Calculated properties

When an O atom (bonded to 1 In and 3 Zn at 1.90 to 2.26 Å) in amorphous-phase InGaZnO₄ (quenched sample no. 3, free of defects) is calculated with HSE06 on r2SCAN geometries (remark: such values missed their lab check; a learned potential made the glass), the quadrupole coupling C_Q of ¹⁷O is 2.69 MHz.